Simulation summary

* C (Fd-3m), Be on C's site next to a vacancy of C, charge +1, spin 1/2, about Cs symmetry, nucleus: C with 3 C at 1.50 to 1.51 Å, 4.1 Å from the atom with the most spin: r2SCAN on HSE06 geometries (remark: may not be the lowest state of this charge) Voronoi spin population of the atom 0.266 electrons
* diamond-cubic Ge, Ir$_{Ge}$ center, charge state -1, free-carrier scattering neglected, defect concentration 1 × 10²⁰ cm⁻³, T = 300 K, RTA: PBEsol (partly with r2SCAN force constants) + T-matrix and Boltzmann transport (remark: the same calculation in r2SCAN missed its lab check on dopants that give free carriers; rough, as its electronic state depends on the k-points; the host's gap nearly or wholly closes in this functional; the force constants are rough; sensitive to a small gap between the defect's levels) upper cutoff frequency for 50% of the cumulative phonon thermal conductivity 2.2 THz, mean free path below which phonons carry 50% of the heat 53 nm
* fluorinated α-Al$_2$O$_3$(0001) with 15.3 F/nm², ligand transfer F* + Al(CH3)3 → CH3* + AlF(CH3)2, which hands CH3 to a top Al atom (originally bonded to 3 O and 3 F; already with 1 CH3 in place of as many F), surface area of 1.37 nm² per cell: rev-vdW-DF2//r2SCAN+rVV10 (remark: not checked against measurements) adsorption energy before reaction (negative if bound) -0.38 eV, ΔE$_r$ between separated reactants and separated products, surface in its lowest-lying structure found 1.04 eV
* amorphous mixed oxide of indium, gallium and zinc in the atomic proportions 10:1:1, O atom (bonded to 3 In and 1 Zn; 2.80 Å from the defect) at an O vacancy holding two H (charge 0; as two H on metals; the missing O was bonded to 2 In and 1 Ga; nearest metals In at 1.8 Å, In at 2.1 Å, Ga at 2.9 Å, In at 3.2 Å and In at 3.5 Å): LAK on r2SCAN geometries (remark: such values missed their lab check; a learned potential made the glass) ¹⁷O quadrupole coupling constant (C_Q) 3.50 MHz
* zinc-blende GaAs, O$_{As}$ center, q = -1, with off-site relaxation of the oxygen atom: PBEsol (partly with r2SCAN force constants) + T-matrix (remark: not checked against measurements; the defect's scattering is probably a little low; a charged defect's resonance can depend on the cell's size; from a small supercell, whose images affect the defect strongly; rough, as an atom is too loosely held to be harmonic) lowest resonant phonon-scattering frequency, sharp or broad, from the scattering phase shifts 0.60 THz
* interstitial chlorine in a stack of amorphous HfO$_2$ sandwiched between Ru(0001) electrodes, 1.8 Å from the outermost electrode layer at interface 1, areal density 10.5×10¹³ cm⁻²: DFT-PBEsol (remark: one site in one model; not checked against measurements) formation energy at the Fermi energy of the electrode, using the Cl$_2$ molecule as the chemical potential reference -1.83 eV
* HfZrO4 (Pc), W on Hf's site next to interstitial H, polar orthorhombic phase, Hf and Zr in alternate (001) planes, charge 0, spin 1/2, about C1 symmetry, nucleus: O with 1 Hf at 2.10 Å, 1 H at 2.11 Å, 2 Zr at 2.15 to 2.26 Å and 1 W at 2.22 Å, 2.22 Å from the atom with the most spin: hybrid DFT (HSE06) isotropic ¹⁷O hyperfine constant A$_{iso}$ 4.97 MHz, anisotropic ¹⁷O hyperfine coupling constant b (A∥ = a + 2b) -2.40 MHz, ¹⁷O NQCC -3.53 MHz, EFG asymmetry parameter η 0.32, Voronoi spin population of the atom 0.015 electrons, l = 0 projected spin population in the atom's PAW sphere -0.001 electrons
* Br-adsorbed Nb(110) (θ = 6.5 Br/nm², initially adsorbate-free surface), surface area of 0.92 nm² per cell: r2SCAN+rVV10 number of back bonds broken in the simulation cell 0